Calculated properties

PbRuO$_2$S (space group P4/mmm, tetragonal)
functional: DFT (PBEsol)
mean density of states in a window of roughly ±0.2 eV centred on E$_F$: 0.688 states/eV per atom

InGa3S4 (space group P3m1)
functional: r2SCAN+D3(BJ)
remark: doubtful: it includes the strain energy of another functional's geometry
formation energy per atom: -0.78 eV/atom

GeSiO4 (space group P63), -2% biaxial strain in the (0001) plane
functional: DFT (PBE)
E$_{strain}$: 3.650 meV atom⁻¹
average in-plane stress (tensile positive): -1.491 GPa

Al$_3$AsSb$_2$ (space group I$\bar{4}$m2, tetragonal)
functional: DFT (r2SCAN)
m$_e$*: 0.18 m_0

ordered Ba$_{0.5}$Sr$_{0.5}$Hf$_{0.5}$Zr$_{0.5}$O$_3$ (space group Pmmm, orthorhombic), [001], [010] shear strain component = +0.75%
functional: DFT (PBE)
remark: doubtful: the cells may differ in a second way, such as a distortion that only some of them made, so their differences needn't come from the stated change
m$_e$*: 0.48 m_0

4H-SiC (space group P6$_3$mc, hexagonal), P63mc (form 1) before relaxation
functional: GFN1-xTB (tight binding)
energy relative to the R3m phase: 4.22 meV atom⁻¹

ScGaO$_3$ (space group R3c, rhombohedral), [0001] axis strained uniaxially by -3%
functional: GLLB-SC
m$_e$*: 0.50 m_0

orthorhombic Co$_2$P
functional: DFT (PBEsol)
maximum first-shell bond length around cobalt: 2.899 angstrom